Computed values

* Co2Ag3Al3 (Cm), (010) surface, 7.2 Å film: HSE calculated band gap 0.00 eV
* hexagonal Zr$_{3}$GeN$_{2}$ (P6$_{3}$/mmc, hexagonal), substitutional Mo on the Zr site (3-fold site), 1 in every 18 substituted: PET-OMat-S (machine-learned potential) substitution energy 1.98 eV
* orthorhombic Pb$_{3}$SnSe$_{3}$Te (Amm2, orthorhombic), substitutional Na on the Pb site (next to 4 Se and 2 Te), 1 in every 12 substituted: MS-B86bl (remark: doubtful: it includes the strain energy of another functional's geometry) substitution energy -0.78 eV
* SrPd2GaSn (P4/nmm): GGA-PBEsol density of states within about 0.2 eV of the Fermi level 0.568 states/eV per atom
* tetragonal BaCaAsF (P4/nmm, tetragonal), (1 0 1)-oriented surface, t$_{film}$ = 8.4 Å: SevenNet-l3i5+D3(BJ) (machine-learned potential) (remark: doubtful: the cells may differ in a second way, such as a distortion that only some of them made, so their differences needn't come from the stated change) surface energy 0.46 J/m²
* trigonal Zr$_{3}$S$_{2}$Se$_{4}$ (P3m1, trigonal), substitutional P on the S site (site 2 of 2), P doping level: 25%: HSE06+D3(BJ) (remark: doubtful) net spin moment of the cell 0.125 μB, largest spin moment on one atom 0.038 μB
* tetragonal CsO$_{4}$Br (I4$_{1}$/amd, tetragonal): r2SCAN+D3(BJ) energy of formation -0.52 eV per atom
* orthorhombic intermetallic TiAlCu$_{6}$ (Pmm2, orthorhombic): EAM (force field) (remark: doubtful: it relaxed to a cell whose proportions differ from the given one's by over 8%) energy of mixing from TiCu3 and AlCu3 in the Pmmn structure -2.036 meV/atom
* rhombohedral MgHg$_{3}$SeTe$_{3}$ (R3m, rhombohedral): PET-OMAD-S (machine-learned potential) energy of formation -0.31 eV per atom
* trigonal cadmium indium selenide CdIn$_{15}$Se$_{16}$ (P3m1, trigonal): r2SCAN+D4 (remark: doubtful: the moment doesn't fit the electron count, so bands are partly filled on this k-mesh) calculated widest gap near the Fermi level 0.537 eV, calculated gap between filled and empty levels 0.000 eV
* cubic cesium tantalum iodide Cs$_{2}$TaI$_{6}$ (Fm$\bar{3}$m, cubic), substitutional Te on the I site, 1 in every 24 substituted: TPSS density of states within about 0.4 eV of the Fermi level 0.674 states/eV per atom
* trigonal yttrium indium selenide YInSe$_{3}$ (P3m1, trigonal), two-dimensional crystal, 3L: rVV10 (remark: doubtful) work function 6.87 eV
* hexagonal zirconium titanium boride ZrTiB$_{4}$ (P6/mmm, hexagonal), (11$\bar{2}$0)-oriented surface, t$_{film}$ = 7.7 Å: r2SCAN+D3(BJ) surface energy 4.23 J/m²
* orthorhombic barium calcium zinc antimonide BaCaZnSb$_{2}$ (Cmc2$_{1}$, orthorhombic), neutral Zn vacancy, 30-atom supercell: HSE (remark: doubtful: the k-mesh, or the interpolation on it, may be too coarse) calculated widest gap near the Fermi level 0.418 eV
* monoclinic intermetallic Pt$_{8}$AgAu (P2/m, monoclinic): r²SCAN bulk modulus 236 GPa
* orthorhombic strontium copper oxide SrCuO$_{2}$ (Cmcm, orthorhombic), substitutional Pt on the Cu site, 1 in every 8 substituted: r²SCAN lattice constant a 3.600 Å, lattice constant b 16.26 Å, lattice constant c 3.937 Å, mean distance from the doped site to its 4 nearest neighbours 2.021 Å, change in volume per atom 1.080 %